Calculated properties

crystal & symmetry & functional & atomic volume [Å3/atom] \\
\hline
PtHgPb & Imma & PET-OMAD-S (machine-learned potential) & 21.7 \\
InGa$_2$AlO$_6$ & R3 & SevenNet-0 (machine-learned potential) & 10.4 \\